DFT results

Crystal & Symmetry & System & Functional & Ionization potential (IP) [eV] \\
\hline
alpha-Zr$_2$N$_2$S & - & (11$\bar{2}$0) surface plane, 7.2-Å-thick slab & r2SCAN meta-GGA & 4.42 \\
CdMgSSe & No. 31 & (100) surface plane, 10.4-Å-thick slab & r2SCAN+D3(BJ) & 6.30 \\